Computed values

* orthorhombic CaMgGeO4 (Pnma, No. 62): HSE calculated band gap 5.60 eV